Simulation summary

We ran r2SCAN-D4//ωB97X-D3(BJ) on an intermediate of the gas-phase ligand exchange Ni(CH2CHCH2)Cp + AlH3 → NiH(CH2CHCH2) + AlH2Cp (singlet, with both the old and the new bonds) (remark: not checked against measurements) and found that its enthalpy at 298 K relative to the separated reactants is -89.1 kJ/mol.
When the reactant complex of the gas-phase abstraction Pt(CH3)3Cp + H → Pt(CH2)(CH3)2Cp + H2 (2S+1 = 2) is calculated with ωB97M-V//ωB97X-D3(BJ) (remark: not checked against measurements), the enthalpy at 298 K relative to the separated reactants is 0.5 kJ/mol.
We ran PW6B95-D3(BJ)//ωB97X-D3(BJ) on the reactant complex (RC) for WCl5 + SiH(NH2)3 → WHCl4 + SiCl(NH2)3 in the gas phase (doublet; second reactant: a molecular model of a hydride on nitride; surface modeled: silicon nitride) (remark: not checked against measurements; strong spin-orbit coupling is left out) and found that its enthalpy at 298 K relative to the separated reactants is -117.3 kJ/mol.
When the product complex of the gas-phase ligand exchange Ni(acac)2 + AlCl3 → Ni(acac)Cl + Al(acac)Cl2 (triplet; acac: acetylacetonate) is calculated with PBE0-D3(BJ)//ωB97X-D3(BJ) (remark: not checked against measurements; a ground state's spin is unsure), the enthalpy at 298 K relative to the separated reactants is -191.7 kJ/mol.